- a-LaAlO3, one H2 molecule: r²SCAN+rVV10 (remark: not checked against measurements; a learned potential made the glass; for the intact gas, which may also react with the glass; in some cells the gas reacts beyond the saddle, or a lower path may be missing) median permeation barrier over 5 cells (highest point on the lowest-barrier path through the glass, relative to the free gas) 1.32 eV, ZPE-corrected permeation barrier (highest point on the lowest-barrier path through the glass, relative to the free gas, median of 5 cells) 1.50 eV
- a-GeSe2, one N2 molecule, single-cell bottleneck, center-to-nearest-atom distance 2.51 Å in the pristine glass, closest approach 2.97 Å between N and Se: r²SCAN on r²SCAN+rVV10 geometries (remark: not checked against measurements; a learned potential made the glass) energy barrier for permeation from the gas phase to the highest saddle point on the most favourable path through the glass 0.86 eV, migration energy E_m (deepest site to the peak of the lowest-barrier path across the glass) 0.88 eV
- a-Na2Si2O5, one Ar atom, at one cell's bottleneck, in a ring of 2 Na, 4 Si and 6 O atoms, centred 2.13 Å from the nearest atom of the undisturbed glass, closest contact Ar to Na 2.53 Å: r²SCAN on r²SCAN+rVV10 geometries (remark: not checked against measurements; a learned potential made the glass; bonds of the glass change) energy barrier for permeation from the gas phase to the highest saddle point on the most favourable path through the glass 1.90 eV, migration energy E_m (deepest site to the peak of the lowest-barrier path across the glass) 1.39 eV
- a-Y2O3, one He atom, at one cell's bottleneck, in a ring of 4 Y and 4 O atoms, centred 2.01 Å from the nearest atom of the undisturbed glass, closest contact He to O 2.20 Å: r²SCAN on r²SCAN+rVV10 geometries (remark: not checked against measurements; a learned potential made the glass) energy barrier for permeation from the gas phase to the highest saddle point on the most favourable path through the glass 0.71 eV, migration energy E_m (deepest site to the peak of the lowest-barrier path across the glass) 0.51 eV
- a-Y2Si2O7, one N2 molecule, at one cell's bottleneck, in a ring of 2 Y, 3 Si and 5 O atoms, centred 1.1 Å from the nearest atom of the undisturbed glass, closest contact N to O 2.23 Å: rev-vdW-DF2 on r²SCAN+rVV10 geometries (remark: not checked against measurements; a learned potential made the glass; bonds of the glass change; a lower path may be missing) energy barrier for permeation from the gas phase to the highest saddle point on the most favourable path through the glass 3.47 eV, migration energy E_m (deepest site to the peak of the lowest-barrier path across the glass) 2.82 eV
- a-Zr2Al2O7, one triplet O2 molecule, single-cell bottleneck, center-to-nearest-atom distance 1.18 Å in the pristine glass, closest approach 1.89 Å between O and Al: r²SCAN+rVV10 (remark: not checked against measurements; a learned potential made the glass; bonds of the glass change; the search can miss sites where the gas takes an electron or reacts; for the intact gas, which may also react with the glass; the gas is partly an ion, which semilocal DFT favours; some of the gas's spin passes to the glass; a lower path may be missing) energy barrier for permeation from the gas phase to the highest saddle point on the most favourable path through the glass 5.00 eV, migration energy E_m (deepest site to the peak of the lowest-barrier path across the glass) 3.45 eV, ZPE correction to the permeation barrier 0.07 eV
- densified SiO2 glass, one NO molecule, at one cell's bottleneck, in a ring of 10 Si and 10 O atoms, centred 2.04 Å from the nearest atom of the undisturbed glass, closest contact N to O 2.23 Å: r²SCAN on r²SCAN+rVV10 geometries (remark: not checked against measurements; the glass is a bond-switching model; the search can miss sites where the gas takes an electron or reacts) energy barrier for permeation from the gas phase to the highest saddle point on the most favourable path through the glass 1.79 eV, migration energy E_m (deepest site to the peak of the lowest-barrier path across the glass) 1.70 eV